DFT results

SevenNet-0 (machine-learned potential) predicts that Ag5InAsO6 (P312) (+0.5% biaxial strain in the (0001) plane) has an energy relative to the unstrained cell of 0.401 meV/atom and a mean in-plane stress, positive in tension of 0.900 GPa.
PET-MAD-S 1.6 (machine-learned potential) predicts that Al6As5Sb (P3m1) (biaxially strained by -0.5% in the (0001) plane) has an energy relative to the unstrained cell of 0.585 meV/atom and a mean in-plane stress, positive in tension of -0.756 GPa.
PBEsol gives InGaSbBi (R3m) (+3% biaxial strain in the (10-10) plane, other dimensions held) (remark: doubtful) an energy relative to the unstrained cell of 16.31 meV/atom.
PET-MAD-S 1.6 (machine-learned potential) predicts that half-Heusler SnNiZr (under biaxial strain of +2% in the (001) plane, other dimensions fixed) has an energy relative to the unstrained cell of 13.10 meV/atom and a mean in-plane stress, positive in tension of 5.318 GPa.
r²SCAN gives Al4Mo6Nb5Ta (C2) (under biaxial strain of +2.4% in the (001) plane, other dimensions fixed) an energy relative to the unstrained cell of 25.72 meV/atom and a mean in-plane stress, positive in tension of 10.32 GPa.
PET-MAD-S 1.6+D3(BJ) (machine-learned potential) predicts that edgarbaileyite (Hg6Si2O7) (+1.6% [100] uniaxial strain) has an energy relative to the unstrained cell of 1.702 meV/atom and a uniaxial stress, positive in tension of 2.375 GPa.
CHGNet 0.3.0 (machine-learned potential) predicts that Ni (biaxially strained by +1.6% in the (111) plane) has an energy relative to the unstrained cell of 5.635 meV/atom and a mean in-plane stress, positive in tension of 4.527 GPa.
PBEsol gives Ge3Si5 (Cmm2) (-1.6% [010] uniaxial strain) an energy relative to the unstrained cell of 2.536 meV/atom and a uniaxial stress, positive in tension of -2.412 GPa.